crystal, case, functional, remark, "energy referenced to the average over O sites, charge +2 [eV]"
"oxygen vacancy, low-density amorphous InGaZnO4, 4.75 g/cc", "O-site average, CN(O–In) = 3", r2SCAN, a learned potential made the glass; not checked against measurements, -0.25